Computed values

When MnSiO3 (manganese metasilicate) (space group Pbcn, No. 60) is calculated with r2SCAN+U, the RMS atomic displacement (Mn, a axis, 298 K) is 0.093 angstrom, the rms displacement of Mn along the b axis at 298 K is 0.093 angstrom, the square root of the c-axis mean-square displacement (MSD) of Mn at 298 K is 0.080 angstrom, the RMS atomic displacement (Si, a axis, 298 K) is 0.068 angstrom, the rms displacement of Si along the b axis at 298 K is 0.083 angstrom and the square root of the c-axis mean-square displacement (MSD) of Si at 298 K is 0.067 angstrom.

We ran r2SCAN+rVV10 on NaLaSe2 (space group R-3m, No. 166) (T/K = 300) and found that its lattice thermal conductivity is 3.4 W m-1 K-1, its κL (isotopically pure) is 3.4 W m-1 K-1, its lattice thermal conductivity at a grain size of 100 nm is 2.7 W m-1 K-1, its lattice thermal diffusivity is 2.4 mm²/s, its isochoric heat capacity per unit volume is 1.43 MJ/(m³ K) and its heat-capacity-weighted relative anharmonic linewidth (% of phonon frequency) is 2.0.

We ran r2SCAN+U on MnV2O6 (manganese metavanadate) (space group C2/c, No. 15) (T/K = 600) and found that its single-grain lattice thermal conductivity κl (a axis, 100 nm grain) is 1.3 W m-1 K-1, its lattice thermal conductivity along the b axis within a single 100 nm grain is 1.3 W m-1 K-1 and its κL ∥ c (within one 100 nm grain) is 2.0 W m-1 K-1.

When Zn2SnGeN4 (space group Pmn21, No. 31) is calculated with r2SCAN meta-GGA (remark: signs depend on the cell's orientation), the piezoelectric constant d15 is -4.8 pC/N, the piezoelectric constant d24 is -5.0 pC/N, the piezoelectric constant d31 is -1.8 pC/N, the piezoelectric constant d32 is -2.2 pC/N and the piezoelectric constant d33 is 3.6 pC/N.

We ran r2SCAN meta-GGA on Li2ZrTeO6 (space group R3, No. 146) (remark: signs depend on the cell's orientation) and found that its piezoelectric constant d11 is 0.6 pC/N, its piezoelectric constant d14 is -0.4 pC/N, its piezoelectric constant d15 is 0.5 pC/N, its piezoelectric constant d22 is 1.4 pC/N, its piezoelectric constant d31 is -3.1 pC/N and its piezoelectric constant d33 is 0.8 pC/N.

When Li5Sn2 (space group R-3m, No. 166) is calculated with r2SCAN meta-GGA, the highest lattice vibrational frequency is 379 cm^-1, the phonon band centre is 229 cm^-1, the TD derived from the average phonon frequency is 439 K, the largest phonon DOS gap is 35 cm^-1, the ZPE is 42.5 meV atom⁻¹ and the gravimetric heat capacity at constant volume (298 K) is 0.570 kJ/(kg K).

We ran r2SCAN meta-GGA on MgCN2 (magnesium cyanamide) (space group R-3m, No. 166) and found that its highest LO frequency of the IR-active modes is 2284 cm^-1.

We ran r2SCAN + SOC on electrons in Ca2SnO4 (space group Pbam) and found that its thermopower at 600 K for a doping level of 1e+18 cm⁻³ is -464 μV/K, its thermopower at 600 K for a doping level of 1e+19 cm⁻³ is -270 μV/K and its thermopower at 600 K for a doping level of 1e+20 cm⁻³ is -104 μV/K.